Simulation summary

crystal & space group & functional & remark & effective mass of electrons [mₑ] \\
\hline
ordered Mg0.5Zn0.5I1.5Br0.5 & #1 & r²SCAN+D3(BJ) & - & 0.39 \\
ordered Sn0.2Si0.8C & #44 & r2SCAN meta-GGA & - & 0.29 \\
Be3CdZn2Te6 & #156 & r2SCAN meta-GGA & - & 0.34 \\
Li2CaSiS4 & I-42m & GGA-PBEsol & - & 0.47 \\
Mg3HfZr2Ir3Al3 & Imm2 & GGA-PBEsol & doubtful & 1.23 \\
Mg4ZnCdSe6 & #12 & GGA-PBEsol & doubtful & 0.25 \\
Cd2Be3STe4 & #160 & optPBE-vdW & - & 0.18 \\
ordered SrCaMgSbAs0.5P0.5 & #8 & HISS & - & 0.31 \\
TeSe3O8 & Pm & HSE06+D3(BJ) & doubtful & 1.29 \\
MgSnN2 & #122 & GGA-PBEsol & - & 0.13 \\
Ca4Bi6O13 & #38 & r²SCAN+D3(BJ) & - & 0.37 \\
Cs2KCoH6 & #225 & HSE06 hybrid DFT & - & 1.06 \\
LiAgTa2Se6 & #146 & mTASK & - & 0.51 \\
In2Ga3BP6 & #25 & optB88-vdW & - & 0.34 \\
Al2SiS & #122 & GGA-PBEsol & - & 0.32 \\
Be3Zn3Se5Te & #156 & r²SCAN-L & - & 0.19 \\
Li2HgGeS2Te2 & #5 & HSE06 hybrid DFT & - & 0.18 \\
RbMgBi & #129 & PBEsol+D3 & - & 0.06 \\
LaAg3AuIn & #160 & HSE06 hybrid DFT & doubtful: the gap is so narrow that the bands may be inverted & 0.10 \\
MgBiSbF8 & Cm & r²SCAN+D3(BJ) & - & 1.87 \\
BeHgGeSe4 & #82 & HISS & - & 0.16 \\
Cs2LiAlCl6 & Fm-3m & HSE06 hybrid DFT & - & 0.49 \\
Co2SbAsSe2 & #4 & r2SCAN meta-GGA & - & 1.71 \\
BeCd4SSe4 & #160 & HSE06 hybrid DFT & - & 0.14 \\
Sr3Mg2Cu2As4 & #164 & GGA-PBEsol & - & 0.63 \\
SrMgPO4F & #15 & GGA-PBEsol & - & 0.46 \\
B5As2P3 & #160 & GGA-PBEsol & - & 0.32 \\
Ga4SnSb2Se & #121 & mTASK & - & 0.04 \\
CaMgBiCl & #166 & PBEsol+D3 & doubtful & 0.17 \\
AsSeBr & #156 & DFT-LDA & - & 0.40 \\
CaBiS3 & #12 & HISS+SOC & - & 0.37 \\
ordered CdS0.25Te0.375Se0.375 & #1 & HISS & - & 0.14 \\